* BiOF (P3m1): HSE06+D3 computed E_gap 2.8 eV [experimental value: BiOF (P4/nmm): band gap = 3.6 eV (direct)]
* ordered MoS0.25Te1.75 (P3m1), -3% uniaxial strain along [0001]: rVV10 computed E_gap 0.0 eV
* PtBa3N (Pm-3m): optB88-vdW computed E_gap 0.0 eV
* δ-Ni3Nb, -0.8% biaxial strain in the (010) plane: r2SCAN+SOC computed E_gap 0.0 eV